Calculated properties

DFT (r2SCAN) gives the (121) surface of Cr5B4 in Immm an E$_{surf}$ of 2.67 J/m2.
DFT (r2SCAN) predicts that cubic LaCoGe in P2$_1$3, no. 198 has a mass per unit volume of 7.26 g/cc, a decomposition energy ΔE$_d$ (compound minus competing phases) of 105 meV atom⁻¹, an atomisation energy per atom of 4.71 eV per atom and a N(E$_F$) of 0.40 per eV per atom.
DFT (r2SCAN) gives monoclinic Cs$_2$Na$_2$SnSi$_{11}$As$_{10}$P$_2$ in Pm, no. 6 a calculated band gap of 1.64 eV.
r2SCAN+U gives orthorhombic Mg$_{13}$NbV$_6$F$_{40}$ (100) in Pmmm, no. 47 an E$_{surf}$ of 0.79 J/m2.
DFT (r2SCAN) gives rhombohedral SrBiAlTiO$_6$ in R3, no. 146 a calculated band gap of 3.44 eV.
DFT (r2SCAN) gives tetragonal Ti$_2$Os$_4$SnGe in P4/mmm, no. 123 a formation energy per atom of -0.36 eV per atom.
r2SCAN+U gives orthorhombic vanadyl arsenate in P2$_1$2$_1$2$_1$, no. 19 a mass per unit volume of 3.77 g/cc and a decomposition energy ΔE$_d$ (compound minus competing phases) of 85 meV atom⁻¹.
DFT (r2SCAN) predicts that orthorhombic LaNi$_2$As$_2$ in Pnma, no. 62 has a mass per unit volume of 7.55 g/cc, an atomisation energy per atom of 4.73 eV per atom and a N(E$_F$) of 0.434 per eV per atom.
DFT (r2SCAN) gives monoclinic InAlSe$_3$ (100) in Cc, no. 9 (remark: may be polar) an E$_{surf}$ of 0.37 J/m2.
hybrid DFT (HSE06) gives orthorhombic BeWN$_2$ in Pnnm, no. 58 a calculated band gap of 1.87 eV.
DFT (r2SCAN) gives interstitial H in Pd3Be16Zn5 in P-43m (remark: in a cell of 24 atoms) an interstitial hydrogen binding energy of -1.26 eV and a relaxation volume of one H interstitial of 4.9 Å^3.
DFT (r2SCAN) gives tetragonal Bi$_2$GeTeO$_8$ in I$\bar{4}$, no. 82 a volume per atom of 13.1 Å³ per atom.
DFT (r2SCAN) gives hexagonal La$_3$InN$_2$ in P6$_3$/mmc, no. 194 a formation energy per atom of -1.17 eV per atom.
DFT (r2SCAN) gives orthorhombic ScZrW$_2$MoC$_5$ in Pmn2$_1$, no. 31 a calculated band gap of 0.00 eV.
r2SCAN+rVV10 gives cubic LaIr$_4$Sb$_{12}$ in Im$\bar{3}$, no. 204 a formation energy per atom of -0.43 eV per atom.
DFT (r2SCAN) predicts that tetragonal Ni$_2$FeSb in P4/nmm, no. 129 has a mass per unit volume of 7.86 g/cc, a decomposition energy ΔE$_d$ (compound minus competing phases) of 148 meV atom⁻¹, an atomisation energy per atom of 4.16 eV per atom and a N(E$_F$) of 0.61 per eV per atom.
DFT (r2SCAN) predicts that monoclinic Eu$_6$Cl$_3$F$_{11}$ in Pm, no. 6 has a bulk modulus B of 59 GPa.
DFT (r2SCAN) predicts that the (110) surface of Cs4KVWO4F8 in Pmm2 has an ionization potential (IP) of 5.27 eV.
the study of adsorption in HSE06+D4 (starting from r2SCAN+rVV10's structures) gives monoclinic K$_2$PaCl$_6$ (011) in P2$_1$/c, no. 14 a ΔE$_{ads}$(CO) at the HSE06-D4 level of -0.23 eV.
DFT (r2SCAN) gives rhombohedral BPH in R3m, no. 160 a total magnetic moment per atom of 0.00 Bohr magnetons per atom.
DFT-PBEsol gives rhombohedral Rh$_4$Pd$_3$ in R$\bar{3}$m, no. 166 a mass per unit volume of 12.43 g/cc, a decomposition energy ΔE$_d$ (compound minus competing phases) of 41 meV atom⁻¹ and a N(E$_F$) of 1.71 per eV per atom.
DFT (r2SCAN) predicts that orthorhombic HgSnSCl$_2$ in Cmcm, no. 63 has a rigidity modulus of 14 GPa and a modulus of elasticity of 38 GPa.
DFT (r2SCAN) gives hexagonal Y$_2$Th$_3$Sn$_3$ (0001) in P6$_3$/mcm, no. 193 a r2SCAN molecular adsorption energy of CH$_4$ of -0.31 eV.
DFT (r2SCAN) predicts that tetragonal Cd$_3$WN$_4$ in I$\bar{4}$2m, no. 121 has a formation energy per atom of -0.10 eV per atom.